EAM (force field) predicts that Ti3W3Al2 (space group R32) has an elastic stiffness constant C44 of 86.63 GPa, a VRH Poisson's ratio of 0.344, a v_L (polycrystal) of 5.418 km s⁻¹, a transverse elastic wave velocity in the polycrystal of 2.639 km s⁻¹ and a θ_D from elastic constants of 340.7 K. PET-OMAD-S (machine-learned potential) gives ordered SrTe₀.₂₅Se₀.₇₅ (space group Pm3̄m) a compression modulus of 46 GPa.